Simulation summary

DFT-PBEsol run on SnO (tin(II) oxide), In_Sn defect in a sheet, 25% In-doped finished: vertical distance between the top and bottom atoms = 2.323 Å, doped-site bond distance d_avg, averaged over the 4 nearest neighbours = 2.215 Å, relative variation of the area per atom = 2.426 %
DFT-PBE run on ordered SnSe0.5S1.5, Sn_Se (q = 0) defect in a sheet, 36 atoms per supercell finished: vertical distance between the top and bottom atoms = 4.052 Å, average outward movement of the atoms coordinating the defect site = 0.155 Å, max. displacement of host atoms = 0.725 Å
DFT-r2SCAN run on Al4TeSeS2, Vac_Se (q = 0) defect in a sheet, 32 atoms per supercell finished: vertical distance between the top and bottom atoms = 5.168 Å, average outward movement of the atoms coordinating the defect site = -0.222 Å, max. displacement of host atoms = 0.292 Å
DFT-PBEsol run on GaTe (gallium monotelluride), Vac_Te (q = 0) defect in a sheet, 36 atoms per supercell finished: vertical distance between the top and bottom atoms = 5.364 Å, average outward movement of the atoms coordinating the defect site = -0.359 Å, max. displacement of host atoms = 0.435 Å
DFT-PBEsol run on HfSe2 (hafnium(IV) selenide), Br_Se defect in a sheet, 7.14% Br-doped finished: vertical distance between the top and bottom atoms = 3.209 Å, doped-site bond distance d_avg, averaged over the 3 nearest neighbours = 2.804 Å, relative variation of the area per atom = -0.935 %
DFT-PBEsol run on BiSbSeTe2, neutral Te-on-Sb antisite in a sheet, 20-atom cell finished: vertical distance between the top and bottom atoms = 7.167 Å, average outward movement of the atoms coordinating the defect site = 0.101 Å, max. displacement of host atoms = 0.352 Å
DFT-PBE run on TiH2 (titanium(II) hydride), film with its surfaces parallel to the (111) planes, ~10 Å thick, outermost H replaced by F finished: vertical distance between the top and bottom atoms = 10.22 Å, shortest interatomic distance between a substituted site and the remainder of the film = 2.164 Å
DFT-r2SCAN run on WMoS3Se, Sc_Mo defect in a sheet, 25% Sc-doped finished: vertical distance between the top and bottom atoms = 3.259 Å, doped-site bond distance d_avg, averaged over the 6 nearest neighbours = 2.564 Å, relative variation of the area per atom = 3.988 %
DFT-PBE run on GeI2 (germanium(II) iodide), Vac_I (q = 0) defect in a sheet, 36 atoms per supercell finished: vertical distance between the top and bottom atoms = 3.584 Å, average outward movement of the atoms coordinating the defect site = -0.141 Å, max. displacement of host atoms = 0.238 Å
DFT-PBEsol run on MoTe2 (molybdenum(IV) telluride), Bi_Mo defect in a sheet, 25% Bi-doped finished: vertical distance between the top and bottom atoms = 4.242 Å, doped-site bond distance d_avg, averaged over the 8 nearest neighbours = 3.062 Å, relative variation of the area per atom = 7.163 %
r2SCAN+D3(BJ) run on LiOH (anhydrous lithium hydroxide) (P4/nmm, No. 129), two-dimensional crystal, 4-layer slab finished: vertical distance between the top and bottom atoms = 16.03 Å, average interlayer distance d = 4.139 Å
DFT-PBEsol run on HfZrTaSe6, Vac_Se (q = 0) defect (next to 1 Hf and 2 Zr) in a sheet, 27 atoms per supercell finished: vertical distance between the top and bottom atoms = 3.459 Å, average outward movement of the atoms coordinating the defect site = 0.358 Å, max. displacement of host atoms = 0.448 Å